CoHfPt2 in P4/mmm, No. 123
functional: optB88-vdW
total magnetic moment per atom: 0.20 μB per atom

Eu4SSe2Te in Cmmm, No. 65
functional: r²SCAN+SOC
total magnetic moment per atom: 3.48 μB per atom